First-principles data

ordered In₀.₆Al₀.₄N (I4̄m2, #119) / PBEsol / frequency of the lowest Γ-point optical mode (negative values denote imaginary frequencies) 85.61 cm^-1 / orientation-averaged phonon thermal conductivity at room temperature 54.47 W/(m K) / κ_L (⊥ c, 300 K) 66.67 W/(m K) / average κ_L at room temperature (isotopically pure) 54.80 W/(m K)
V₆Mo₃MnCr₂ (Cmmm, #65), uniaxially strained by -1.2% along [010] / r2SCAN / frequency of the lowest Γ-point optical mode (negative values denote imaginary frequencies) 156.0 cm^-1
Li₂CdSnS₄ (I4̄2m, #121), (001) plane strained biaxially by +3% / PBEsol / frequency of the lowest Γ-point optical mode (negative values denote imaginary frequencies) 70.46 cm^-1 / mean electronic dielectric constant ε_∞ 5.459 / static refractive index n(0) averaged over directions 2.337 / double refraction (n_e − n_o) -0.113
Ge₂Si₃C₃ (P3m1, #156), shear strain of +3% between the [112̄0] and [11̄00] directions / r2SCAN / frequency of the lowest Γ-point optical mode (negative values denote imaginary frequencies) 71.82 cm^-1